| compound | space group | system | theory | remark | formation energy E_f [eV] |
|---|---|---|---|---|---|
| Ca3Ag8Ga | Cm | neutral Ga-on-Ca antisite (next to 12 Ag and 4 Ca), 36-atom cell, from the pure elements | r2SCAN+SOC | doubtful: it includes the strain energy of another functional's geometry | 0.87 |
| tetragonal W-Pd-Ag compound WPd2Ag | P4/mmm, #123 | neutral Vac_Ag defect, 32-atom supercell, elemental reference states | HSE06 hybrid DFT | doubtful: it includes the strain energy of another functional's geometry | 1.20 |
| Ba3InS4Cl | I4/mcm | neutral In vacancy, 36-atom cell, from the pure elements | GGA-PBEsol | - | 4.14 |
| tetragonal Mg-Pt-Sn compound MgPt6Sn | P4/mmm, #123 | neutral Pt_Sn defect, 32-atom supercell, elemental reference states | HSE06 hybrid DFT | doubtful: it includes the strain energy of another functional's geometry | 2.73 |
| tetragonal HgLi2Se4Si | I-42m, #121 | neutral Vac_Li defect, 32-atom supercell, elemental reference states | r2SCAN+rVV10 | - | 3.35 |
| trigonal hafnium tantalum aluminum carbide (Hf3TaAl2C2) | P3m1, #156 | neutral C_i defect, 32-atom supercell, elemental reference states | GGA-PBEsol | - | 0.98 |
| orthorhombic Sr-Ag-In compound Sr5Ag2In | Fmmm, #69 | neutral Vac_Sr defect (4-fold site), 32-atom supercell, elemental reference states | r2SCAN+D4 | - | 0.80 |
| Ag4Cu | I4/mmm | neutral Cu-on-Ag antisite (next to 8 Ag and 4 Cu), 25-atom cell, Cu-rich | GGA-PBEsol | - | 0.27 |
| orthorhombic ordered AlP0.25As0.5Sb0.25 | Amm2, #38 | neutral P_Al defect (next to 2 As and 2 P), 32-atom supercell, elemental reference states | r2SCAN+D3(BJ)-ATM | doubtful: it includes the strain energy of another functional's geometry | 3.13 |
| tetragonal indium bismuthide | I4/m, #87 | neutral H_i defect, 24-atom supercell, In-rich conditions | r2SCAN+D3(BJ) | doubtful: it includes the strain energy of another functional's geometry | 0.51 |
| Si6C5Ge | Pm | neutral C vacancy (site 4 of 5), 24-atom cell, from the pure elements | r2SCAN-L | doubtful: it includes the strain energy of another functional's geometry | 3.08 |
| tetragonal ordered SrMg2In0.5Ga1.5 | P-4m2, #115 | neutral Mg_Ga defect (5-fold site), 30-atom supercell, elemental reference states | DFT-LDA | doubtful: it includes the strain energy of another functional's geometry | 1.07 |
| Ca3Cu2Zn2P4 | P-3m1 | neutral P vacancy (3-fold site), 33-atom cell, from the pure elements | r2SCAN+D4 | - | 4.70 |
| La7In | Fm-3m | neutral In vacancy, 32-atom cell, La-rich | mBEEF | doubtful: it includes the strain energy of another functional's geometry | 0.61 |
| rhombohedral Hg2S6TeZn5 | R3m, #160 | neutral Vac_S defect (site 5 of 6), 42-atom supercell, elemental reference states | HSE06 hybrid DFT | doubtful: it includes the strain energy of another functional's geometry | 3.97 |
| monoclinic rubidium sodium copper arsenide (RbNaCuAs) | P21/m, #11 | neutral Xe_i defect, 32-atom supercell, elemental reference states | GGA-PBEsol | - | 2.07 |